DFT results

According to r2SCAN+rVV10, a gain peak (mostly the Si-H stretch of SiH bonded to three Si) in the infrared difference spectrum (after less before, reacting groups only, field normal to the surface, 20 cm-1 line width) of the step N-H* + HfCl4 → N-HfCl3* + HCl on Si(100)-(2×1), with one NH2 and one H on each dimer, and every NH2 on the same side of the row (1.2 nm² cell) (remark: not checked against measurements; this method's intensities are noisy on Si and Ge, and weak ones by twofold or more; the product may have lower forms) has an infrared intensity gained (per cell, as that of one line of the same height) of 20 km/mol.
According to r2SCAN+rVV10, a gain peak (mostly the symmetric C-H stretch of CH3 bonded to N) in the infrared difference spectrum (after less before, reacting groups only, field normal to the surface, 20 cm-1 line width) of the step O-H* + Hf(NEtMe)4 → O-Hf(NEtMe)3* + HNEtMe on a-SiO₂ (4.1 OH/nm²) (supercell cross-section 1.5 nm²) (remark: not checked against measurements; one small patch, and a learned potential made the glass; the product may have lower forms) has an infrared intensity gained (per cell, as that of one line of the same height) of 110 km/mol.